Computed values

Formula, Symmetry, Functional, Remark, Result
AlCuSSe, "Cc, #9", SevenNet-0 (machine-learned potential), -, atomic volume 20.4 Å³ per atom
HfZrGe2O8, Cmm2, LDA, -, calculated lowest direct bandgap 2.177 eV
scandium indium nitride (Sc₃InN₄), "C2/m, #12", rSCAN, doubtful: it includes the strain energy of another functional's geometry, heat of formation -1.62 eV/atom
PdCuIn intermetallic, "P3m1, #156", SevenNet-l3i5 (machine-learned potential), -, heat of formation -0.28 eV/atom